Calculated properties

* bare Rh(111), band of the antisymmetric deformation of CH3 bonded to C (the higher in wavenumber of 2 such; 3 modes per cell) at the reacting site after the step ZnEt2 → ZnEt* + Et*, 1.0 nm² cell: PBEsol (remark: not checked against measurements; the product may have lower forms) surface-normal component of the infrared intensity per cell 1.4 km/mol
* Cu$_2$Lu (Imma, #74): r2SCAN (remark: not checked against measurements) Lu-s fraction of the projected DOS at the Fermi energy 7 %, Lu p contribution to the projected density of states at the Fermi level 4 %, Lu d-orbital share of the PDOS at E$_F$ 54 %, Cu-s fraction of the projected DOS at the Fermi energy 7 %, Cu p contribution to the projected density of states at the Fermi level 17 %, Cu d-orbital share of the PDOS at E$_F$ 11 %
* hydroxylated ($\bar{1}$11) surface of monoclinic HfO$_2$ with 2.3 terminal OH/nm² and 2.3 bridging OH/nm², band of the torsion of OH bonded to Hf (mixed with the Hf-O stretch of OH bonded to Hf; 3 modes per cell), in-plane cell area of 1.3 nm²: r²SCAN+rVV10 (remark: such values missed their lab check in r2SCAN+rVV10) ω$_{harm}$ (intensity-weighted mean) 533 1/cm, vibrational wavenumber in the harmonic approximation with hydrogen exchanged for deuterium 402 1/cm
* amorphous In-Ga-O with In:Ga = 1:2, Ga atom (bonded to 4 O; 3.13 Å from the defect) at an O vacancy holding one H (charge +1; as H on metal; the missing O was bonded to 3 Ga; nearest metals Ga at 1.6 Å, Ga at 2.8 Å, Ga at 2.9 Å, In at 3.1 Å and Ga at 3.5 Å): HSE06 on r²SCAN geometries (remark: such values missed their lab check; a learned potential made the glass; the sign means little, as η is near 1) NQCC C_Q for Ga-71 -18.0 MHz